First-principles data

Q: What does hybrid DFT (HSE06) give for InAl<sub>2</sub>Ga<sub>3</sub>N<sub>6</sub> (P1) (remark: doubtful: it includes the strain energy of another functional's geometry)?
A: The InGa<sub>5</sub>N<sub>6</sub>–InAl<sub>5</sub>N<sub>6</sub> mixing energy (P31m endmembers as reference) is -1.579 meV/atom.